Formula  Space group  System  Theory  Remark  Result  experiment
Nb4VZn  Amm2  -  GGA-PBEsol  -  DOS near EF (about ±0.4 eV) 1.062 states/eV per atom; arithmetic mean of the Voigt and Reuss shear moduli 48.87 GPa; modulus of elasticity (Hill average) 134.2 GPa; highest phonon frequency at q = 0 for the cell used in the calculation 241.7 cm-1; enthalpy of mixing ΔH_mix from the Cmmm end members V5Zn and Nb5Zn 26.40 meV atom⁻¹; ν_VRH 0.373  -
Be2MgCdSe4  I-4  -  mBEEF  -  CBM effective mass 0.24 m0  -
rhombohedral MgSnF6 (magnesium hexafluorostannate)  R-3  -  r2SCAN+rVV10  -  calculated lowest direct band-gap energy E_dir 6.335 eV  -
cubic Co2Si (dicobalt silicide)  Fm-3m  +2% (001) biaxial strain  r²SCAN  -  DOS near EF (about ±0.2 eV) 1.238 states/eV per atom; mean carrier speed at the Fermi energy 2.985 10⁵ m/s; near-EF spin polarization -64.91 %; largest local spin magnetic moment μ_spin 0.619 μB; E_strain 6.938 meV atom⁻¹; avg. in-plane stress (+ = tension) 4.833 GPa  -
tetragonal Fr4Na4Te3Se  I4mm  ε_[110] = +1%, uniaxial  r2SCAN+D3(BJ)  -  volume 39.3 Å3/atom  -
orthorhombic Li5AgCu4  Cmmm  -2.25% uniaxial deformation along [100], cell otherwise fixed  HSE12  -  DOS near EF (about ±0.2 eV) 0.243 states/eV per atom; uniaxial stress (tension positive) -1.906 GPa  -
rhombohedral Gd3GaO6  R3  -  GGA-PBEsol  -  E_f -3.04 eV atom⁻¹  -
hexagonal CsCuTe  P63/mmc  -  BEEF-vdW  -  volume 35.8 Å3/atom  -
tetragonal Zn4S3Se  P-4m2  external pressure of 8 GPa  HSE  -  min. optical phonon freq. at Γ (imag. as negative) 61.14 cm-1  -
tetragonal Ag2GaAlS4  I-4  -  r²SCAN  -  incompressibility 70 GPa  -
triclinic ZnCd2Al2Se6  P1  -  SG4  -  volume 25.7 Å3/atom  -
tetragonal V2Ru3Zn  P4/mmm  ε_[001] = -0.8%, uniaxial  HSE12  doubtful: the k-mesh, or the interpolation on it, may be too coarse  DOS near EF (about ±0.2 eV) 0.290 states/eV per atom  -
orthorhombic Nb3V2Cr  Cmmm  -  PET-MAD-S 1.6 (machine-learned potential)  -  min. optical phonon freq. at Γ (imag. as negative) 122.8 cm-1  -
Li2NaTaS4  P-42m  +1.5% biaxial strain in the (001) plane  DFT-LDA  -  volume 30.2 Å3/atom  -
trigonal SnPt4S3Se7  P3m1  -  DFT-LDA  doubtful: it relaxed to a cell whose proportions differ from the given one's by over 8%  E_f -0.38 eV atom⁻¹  -
orthorhombic Hg4MgSe4Te  Imm2  -  mBEEF  -  volume 30.1 Å3/atom  -
rhombohedral Sb2InGaS6  R3  -  DFT-LDA  -  volume 22.3 Å3/atom  -
triclinic CaAuF5  P-1  +1% (001) biaxial strain  r²SCAN  without LO-TO splitting  ω_max(Γ) 605 cm-1  -
cubic Ta2WRu  Fm-3m  -  r²SCAN  -  E_f -0.32 eV atom⁻¹  -
Mg2SiS4  Fd-3m  -  HSE  -  calculated band gap 2.25 eV  -
trigonal CdZn3Se3Te  P3m1  -  r2SCAN+rVV10  -  volume 25.2 Å3/atom  -
rhombohedral LuCaPO  R-3m  -  GGA-PBEsol  without LO-TO splitting  ω_max(Γ) 513 cm-1  -
rhombohedral MgHgO2  R-3m  -  GGA-PBEsol  -  elastic constant C13 57.33 GPa; elastic constant C33 411.5 GPa; elastic constant C44 5.23 GPa; ν_VRH 0.370  -
cubic HgNi  Pm-3m  -  HISS  without LO-TO splitting  ω_max(Γ) 185 cm-1  -
MgPt2Al  P4/mmm  -  r²SCAN  -  DOS near EF (about ±0.2 eV) 0.263 states/eV per atom; mean carrier speed at the Fermi energy 7.574 10⁵ m/s; direction-averaged Drude plasma frequency 6.504 eV; in-plane Drude plasma frequency 6.093 eV; bare c-axis plasma frequency ωp,c 7.257 eV; direction-averaged ρλ 13.38 10⁻¹⁶ Ω m²  -
HfZrN  Pmn21  -  DFT-LDA  doubtful: it includes the strain energy of another functional's geometry  E_f -1.52 eV atom⁻¹  -
cubic LiAgIn2  Fm-3m  -  GGA-PBEsol  -  min. optical phonon freq. at Γ (imag. as negative) 101.0 cm-1  -
tetragonal ScZrBi  P4/nmm  -  HSE  without LO-TO splitting  ω_max(Γ) 241 cm-1  -
monoclinic InCdBiBr2Cl4  C2  -  GGA-PBEsol  -  E_f -0.98 eV atom⁻¹  -
zinc-blende cadmium telluride  -  ε_[110] = -1.6%, uniaxial  PBEsol+D3  -  calculated lowest direct band-gap energy E_dir 0.758 eV  unstrained CdTe (zincblende, F-43m): band gap 1.49 eV (298 K, direct)
monoclinic MgSiO3 (magnesium metasilicate)  C2/m  +2.4% (001) biaxial strain  GGA-PBEsol  -  E_strain 9.798 meV atom⁻¹; avg. in-plane stress (+ = tension) 6.495 GPa  -
orthorhombic Ti3Pt3GeSi2  Imm2  -  BEEF-vdW  -  calculated band gap 0.85 eV  -